Relaxed structures from a DFT study of the reaction Ti(N(CH3)2)2Cl2* → Ti(N(CH3)2)2Cl* + Cl* on Si-terminated C54-TiSi2(111) precovered with 8.8 Cl per nm²

They can include metastable forms and reference structures, such as a clean host or a free molecule. Learned potentials proposed many of the starting structures, and made any amorphous part.

A slab (Cl12Si48Ti24), relaxed in rev-vdW-DF2 with the first 30 atoms held:
84
Lattice="11.8869 0 0 -3.2621 11.4608 0 0 0 27.5" pbc="T T F"
Si 0.07 2.651 6
Si 6.014 2.651 6
Si 2.945 6.471 6
Si 8.889 6.471 6
Si -0.123 10.292 6
Si 5.82 10.292 6
Si 3.042 1.896 6.934
Si 8.986 1.896 6.934
Si -0.026 5.716 6.934
Si 5.917 5.716 6.934
Si 2.849 9.536 6.934
Si 8.792 9.536 6.934
Ti 5.072 0.384 7.256
Ti 11.016 0.384 7.256
Ti 2.004 4.204 7.256
Ti 7.947 4.204 7.256
Ti -1.065 8.024 7.256
Ti 4.879 8.024 7.256
Ti -0.968 3.448 8.19
Ti 4.975 3.448 8.19
Ti 1.907 7.269 8.19
Ti 7.85 7.269 8.19
Ti -1.162 11.089 8.19
Ti 4.782 11.089 8.19
Si 1.062 1.936 8.512
Si 7.005 1.936 8.512
Si 3.937 5.757 8.512
Si 9.88 5.757 8.512
Si 0.868 9.577 8.512
Si 6.812 9.577 8.512
Si 3.946 1.205 9.445
Si 9.937 1.214 9.436
Si 0.952 5.045 9.43
Si 6.901 5.016 9.434
Si 3.819 8.858 9.436
Si -2.139 8.825 9.452
Si 2.916 3.477 9.688
Si 8.874 3.49 9.691
Si -0.129 7.244 9.72
Si 5.786 7.24 9.689
Si 2.704 11.142 9.719
Si 8.644 11.101 9.717
Si 0.067 2.728 10.537
Si -0.247 10.319 10.593
Si 5.709 10.31 10.571
Si 2.854 6.545 10.719
Si 8.786 6.45 10.701
Si 6.052 2.652 10.776
Ti 4.85 4.975 10.928
Ti 7.69 8.792 11.047
Ti 1.793 8.859 10.992
Ti -0.986 4.983 11.141
Ti 8.064 1.128 11.159
Ti 2.042 1.159 11.231
Ti 1.903 4.217 11.945
Ti -1.28 7.949 11.875
Ti 4.75 7.997 11.882
Ti 4.916 0.289 11.992
Ti 10.928 0.306 12.009
Si 3.971 2.734 12.002
Si 9.993 2.718 11.995
Ti 7.903 4.168 11.96
Si 6.732 6.455 12.051
Si -2.217 10.245 12.148
Si 0.889 6.644 12.159
Si 3.695 10.252 12.179
Si 0.231 2.56 13.102
Si 0.45 9.206 13.155
Si 6.214 9.57 13.211
Si 5.798 3.592 13.269
Si 4.131 5.338 13.29
Cl 3.034 0.441 13.507
Cl 9.028 0.42 13.546
Si -1.506 5.583 13.614
Cl 9.362 7.534 14.017
Cl -3.006 10.865 14.144
Cl 2.868 11.297 14.112
Cl 3.889 7.275 14.212
Cl 2.528 4.374 14.385
Cl 8.662 4.435 14.419
Cl 0.121 2.404 15.211
Cl 0.723 9.052 15.208
Cl -0.332 5.695 15.33
Cl 6.401 9.175 15.26
